## Bi₂Mg₂Sr [P3̄m1]
DFT-r2SCAN results
calculated density: 5.73 g cm⁻³
cohesive energy: 2.72 eV atom⁻¹

## SnNi₄Mn₄As₃ [Pm]
DFT-r2SCAN results
magnetic moment: 1.27 μB/atom

## Cs3AgAu2Sb2 [C2/m]
r2SCAN+rVV10 results
magnetic moment: 0.00 μB/atom

## Au₂SmGe₂ [P2₁/m]
the free ion's multiplets results
free-ion μ_eff of the f ion at room temperature: 1.6 μ_B

## BaZn2BiAs [Pnma]
DFT-r2SCAN results
ΔE_f: -0.67 eV atom⁻¹

## NO₂ [P2₁/m]
r2SCAN+D4 results
calculated energy gap: 1.87 eV

## Al₄Co₈MoNb₃ [Pm3̄m]
DFT-r2SCAN results
volume: 12.9 Å^3/atom

## CaNiSb [P213]
DFT-r2SCAN results
calculated density: 5.28 g cm⁻³
E_hull (compound itself excluded from the hull): 115 meV atom⁻¹
cohesive energy: 3.73 eV atom⁻¹
density of states at the Fermi level: 0.25 per eV per atom

## LaCuZn [P63/mmc], no spin
DFT-r2SCAN results
volume: 21.5 Å^3/atom

## CuO [P4₂/mmc], double counting: following, kelvin: 600
PBEsol+DMFT at 600 K results
proportion of states on the magnetic ions at that gap's poorer edge: 48 %

## AgRbS [P4/nmm]
DFT-r2SCAN results
magnetic moment: 0.00 μB/atom

## Y12Ni7 [Im-3]
DFT-r2SCAN results
calculated density: 5.51 g cm⁻³
E_hull (compound itself excluded from the hull): 67 meV atom⁻¹
cohesive energy: 4.54 eV atom⁻¹
density of states at the Fermi level: 0.86 per eV per atom